Simulation summary

| Formula | Space group | System | Functional | Remark | Result |
|---|---|---|---|---|---|
| RePtS2Te2 | Imm2 | +2% biaxial strain in the (100) plane, other dimensions held | GGA-PBEsol | - | mean nearest-neighbour distance 2.463 Å; min. Re–1NN distance 2.320 Å; longest Re bond length in the first coordination shell 2.787 Å |
| Ga4PAs2Sb | R3m | +1% biaxial strain in the (0001) plane | GGA-PBEsol | - | unit-cell parameter a 4.086 Å; cell parameter along the c axis 39.50 Å; ρ 5.072 g/cm³; mean nearest-neighbour distance 2.447 Å; min. P–1NN distance 2.346 Å; longest P bond length in the first coordination shell 2.456 Å |
| SnGeN2 | I-42d | at 4 GPa | r2SCAN meta-GGA | - | (V − V0)/V0 -3.509 % |
| Ge3Si7 | Cm | -0.8% uniaxial strain along [010] | GGA-PBE | - | directional harmonic mean hole mass ⟨1/mh*⟩⁻¹ 0.174 m_e; strain energy per atom 0.607 meV/atom; stress along the uniaxial loading direction (positive for tension) -1.161 GPa |
| PbB2SnO6 | R-3 | - | GW (G0W0 from PBE) | - | calculated lowest direct band-gap energy E_dir 5.982 eV |
| WSeS | - | sheet, +2.25% uniaxial strain along a shortest lattice vector | PBEsol+SOC | doubtful | E_vac − E_VBM 5.10 eV |
| In2Ga2AlP5 | R3m | at 1 GPa | PBE+D3(BJ) | - | average volume per atom 22.2 Å3/atom |
| Fe4CdB4Pb | Cmmm | at 16 GPa | GGA-PBE | - | total magnetic moment per atom 0.40 Bohr magnetons per atom |